At the r²SCAN + spin-orbit coupling level, ZnGe2F6 (C2/c) shows a VB spin splitting of 0.00 meV, a valence-band spin-splitting constant of 0.00 eV Å, a spin splitting Δ_CB of 0.00 meV and a conduction-band spin-splitting coefficient α of 0.00 eV Å.
According to r²SCAN + spin-orbit coupling, Cs3Cu2Br5 (Pnma) has a VB spin splitting of 0.00 meV, a valence-band spin-splitting constant of 0.00 eV Å, a spin splitting Δ_CB of 0.00 meV and a conduction-band spin-splitting coefficient α of 0.00 eV Å.
At the r²SCAN + spin-orbit coupling level, monoclinic Ca₂F₈Si (No. 12) shows a VB spin splitting of 0.00 meV, a valence-band spin-splitting constant of 0.00 eV Å, a spin splitting Δ_CB of 0.00 meV and a conduction-band spin-splitting coefficient α of 0.00 eV Å.
According to r²SCAN + spin-orbit coupling, CsNaPtSb2 (Cmcm) has a VB spin splitting of 0.00 meV, a valence-band spin-splitting constant of 0.00 eV Å, a spin splitting Δ_CB of 0.00 meV and a conduction-band spin-splitting coefficient α of 0.00 eV Å.
At the r²SCAN + spin-orbit coupling level, orthorhombic Al₆Ba₂O₁₁ (No. 58) shows a VB spin splitting of 0.00 meV, a valence-band spin-splitting constant of 0.00 eV Å, a spin splitting Δ_CB of 0.00 meV and a conduction-band spin-splitting coefficient α of 0.00 eV Å.
At the r²SCAN + spin-orbit coupling level, tetragonal Cl₁₀Cs₄Pb₃ (No. 139) shows a VB spin splitting of 0.00 meV, a valence-band spin-splitting constant of 0.00 eV Å, a spin splitting Δ_CB of 0.00 meV and a conduction-band spin-splitting coefficient α of 0.00 eV Å.
At the r²SCAN + spin-orbit coupling level, monoclinic CsF₆Rb₂Tl₃ (No. 12) shows a VB spin splitting of 0.00 meV, a valence-band spin-splitting constant of 0.00 eV Å, a spin splitting Δ_CB of 0.00 meV and a conduction-band spin-splitting coefficient α of 0.00 eV Å.
At the r²SCAN + spin-orbit coupling level, triclinic C₁₀H₈F₂O₂ (No. 1) shows a VB spin splitting of 0.00 meV and a spin splitting Δ_CB of 0.00 meV.
According to r²SCAN + spin-orbit coupling, monoclinic Br₄Cl₂ThTl₂ (No. 12) has a VB spin splitting of 0.00 meV, a valence-band spin-splitting constant of 0.00 eV Å, a spin splitting Δ_CB of 0.00 meV and a conduction-band spin-splitting coefficient α of 0.00 eV Å.
At the r²SCAN + spin-orbit coupling level, CsBaTaS4 (P21/m) shows a VB spin splitting of 0.00 meV, a valence-band spin-splitting constant of 0.00 eV Å, a spin splitting Δ_CB of 0.00 meV and a conduction-band spin-splitting coefficient α of 0.00 eV Å.
According to r²SCAN + spin-orbit coupling, NaCaCl3 (R-3) has a VB spin splitting of 0.00 meV, a valence-band spin-splitting constant of 0.00 eV Å, a spin splitting Δ_CB of 0.00 meV and a conduction-band spin-splitting coefficient α of 0.00 eV Å.
At the r²SCAN + spin-orbit coupling level, hexagonal BaN₂Th (No. 194) shows a VB spin splitting of 0.00 meV, a valence-band spin-splitting constant of 0.00 eV Å, a spin splitting Δ_CB of 0.00 meV and a conduction-band spin-splitting coefficient α of 0.00 eV Å.
According to r²SCAN + spin-orbit coupling, monoclinic C₁₄H₁₈N₄ (No. 7) has a VB spin splitting of 0.00 meV and a spin splitting Δ_CB of 0.00 meV.
According to r²SCAN + spin-orbit coupling, orthorhombic BBaBiF₁₀ (No. 62) has a VB spin splitting of 0.00 meV, a valence-band spin-splitting constant of 0.00 eV Å, a spin splitting Δ_CB of 0.00 meV and a conduction-band spin-splitting coefficient α of 0.00 eV Å.
According to r²SCAN + spin-orbit coupling, triclinic GaSe₂ (No. 2) has a VB spin splitting of 0.00 meV, a valence-band spin-splitting constant of 0.00 eV Å, a spin splitting Δ_CB of 0.00 meV and a conduction-band spin-splitting coefficient α of 0.00 eV Å.
At the r²SCAN + spin-orbit coupling level, hexagonal ClHg₂NaO₂ (No. 180) shows a VB spin splitting of 7 meV, a valence-band spin-splitting constant of 0.13 eV Å and a spin splitting Δ_CB of 0.00 meV.
At the r²SCAN + spin-orbit coupling level, alpha-beryllium iodide shows a VB spin splitting of 0.00 meV, a valence-band spin-splitting constant of 0.00 eV Å, a spin splitting Δ_CB of 0.00 meV and a conduction-band spin-splitting coefficient α of 0.00 eV Å.
According to r²SCAN + spin-orbit coupling, CaZr(BO3)2 (R-3) has a VB spin splitting of 0.00 meV, a valence-band spin-splitting constant of 0.00 eV Å, a spin splitting Δ_CB of 0.00 meV and a conduction-band spin-splitting coefficient α of 0.00 eV Å.
According to r²SCAN + spin-orbit coupling, triclinic C₂₈H₂₆Cl₆N₄Pt (No. 2) has a VB spin splitting of 0.00 meV, a valence-band spin-splitting constant of 0.00 eV Å, a spin splitting Δ_CB of 0.00 meV and a conduction-band spin-splitting coefficient α of 0.00 eV Å.
At the r²SCAN + spin-orbit coupling level, monoclinic AsAuK₂S₄ (No. 11) shows a VB spin splitting of 0.00 meV, a valence-band spin-splitting constant of 0.00 eV Å, a spin splitting Δ_CB of 0.00 meV and a conduction-band spin-splitting coefficient α of 0.00 eV Å.
According to r²SCAN + spin-orbit coupling, monoclinic C₈H₁₂Br₂O₄ (No. 14) has a VB spin splitting of 0.00 meV, a valence-band spin-splitting constant of 0.00 eV Å, a spin splitting Δ_CB of 0.00 meV and a conduction-band spin-splitting coefficient α of 0.00 eV Å.
At the r²SCAN + spin-orbit coupling level, tetragonal Bi₂FO₄Y (No. 123) shows a VB spin splitting of 0.00 meV, a valence-band spin-splitting constant of 0.00 eV Å, a spin splitting Δ_CB of 0.00 meV and a conduction-band spin-splitting coefficient α of 0.00 eV Å.
According to r²SCAN + spin-orbit coupling, CuCo4GaS8 (F-43m) has a VB spin splitting of 3 meV and a spin splitting Δ_CB of 11 meV.
At the r²SCAN + spin-orbit coupling level, monoclinic K₃O₃SeV (No. 11) shows a VB spin splitting of 0.00 meV, a valence-band spin-splitting constant of 0.00 eV Å, a spin splitting Δ_CB of 0.00 meV and a conduction-band spin-splitting coefficient α of 0.00 eV Å.